First-principles data

## Ru-Cu-Al compound RuCuAl₄ in #166
PET-MAD-S 1.6 (machine-learned potential) results
V/N: 16 Å³ per atom

## ordered MoS₀.₇₅Se₁.₂₅ in #6, As_Se center (site 2 of 5), As doping level: 10%
PBE+D3(BJ) results
calculated max. energy gap near EF: 0.378 eV
calculated gap between the highest occupied and lowest unoccupied levels: 0.000 eV

## cesium manganese phosphide (CsMn₂P₂) in #139, As_P center, As doping level: 25%
GGA-PBEsol results
mean density of states in a window of roughly ±0.4 eV centred on EF: 0.657 states/eV per atom
spin polarization ratio near the Fermi energy: -58.39 %
total spin magnetic moment of the cell: 7.119 Bohr magnetons
maximum atom-resolved spin moment: 1.829 Bohr magnetons

## TaGeSi in C2, (001) surface, 6.7 Å film
GGA-PBE results
remark: doubtful: it includes the strain energy of another functional's geometry
E_surf: 2.0 J m⁻²